Simulation summary

We ran PBEsol on the (11-20) surface of SrCu (space group R-3m) (4.3 Å film) (remark: doubtful) and found that its density of states within about 0.2 eV of the Fermi level is 0.474 states/eV per atom.

We ran PET-OMat-S (machine-learned potential) on a (100) slab of AlCo2Tb2 (space group Immm) (slab thickness = 4.0 Å) and found that its surface energy is 1.1 J/m².

When a (11-20) slab of CuCs5Sb2 (space group R-3m) (slab thickness = 9.5 Å) is calculated with LDA (remark: doubtful: it includes the strain energy of another functional's geometry), the surface energy is 0.3 J/m².

When a sheet of NbFe2Te3 (space group P21/m) (1 layer) is calculated with rVV10, the work function is 4.5 eV.